ordered Mg0.5Cd0.5Se in P3m1 was studied in PBE, where its static εr equals 9.0.